First-principles data

crystal & symmetry & system & functional & result & measured \\
\hline
Zn$_2$CdMgO$_4$ & Pm, no. 6 & - & DFT-PBEsol & unit cell dimension a 5.321 Å; unit-cell parameter b 3.308 Å; lattice constant c 5.808 Å & - \\
zinc-blende GaP & F-43m & Si substituting for Ga, 1 in 16 & DFT-PBE & unit cell dimension a 5.497 Å; avg. dopant–NN distance (4 neighbors) 2.300 Å; per-atom volume change ΔV/V$_0$ -0.409 % & - \\
Mo$_3$KTe$_3$ & P6$_3$/m, no. 176 & - & DFT-PBEsol & unit cell dimension a 9.568 Å; lattice constant c 4.567 Å & a = 9.597 Å \\
TiTa$_3$C$_4$ & P4/mmm, no. 123 & Mg on the Ti site, sublattice concentration 1/4 & DFT-PBEsol & unit cell dimension a 3.127 Å; lattice constant c 8.828 Å; avg. dopant–NN distance (6 neighbors) 2.244 Å; per-atom volume change ΔV/V$_0$ 0.521 % & - \\
AlGa$_3$PSb$_3$ & Cm, no. 8 & - & DFT-PBE & unit cell dimension a 14.15 Å; unit-cell parameter b 4.279 Å; lattice constant c 7.395 Å; β (conventional cell) 100.0 deg & - \\
NbScSi & Fmmm, no. 69 & Al on the Si site, 12.5% Al substitution & DFT (r2SCAN) & unit cell dimension a 5.180 Å; unit-cell parameter b 8.856 Å; lattice constant c 9.324 Å; avg. dopant–NN distance (10 neighbors) 2.746 Å; per-atom volume change ΔV/V$_0$ 1.060 % & - \\
antifluorite Li2Se & Fm-3m & - & DFT (r2SCAN) & unit cell dimension a 5.985 Å & a = 6.005 Å (antifluorite) \\
BiSb$_3$Te$_6$ & Pm, no. 6 & - & PBE+D3(BJ) & unit cell dimension a 7.456 Å; unit-cell parameter b 4.300 Å; lattice constant c 10.30 Å; ρ$_{calc}$ 6.945 g/cc; mean nearest-neighbour distance 3.030 Å; β (conventional cell) 104.0 deg & - \\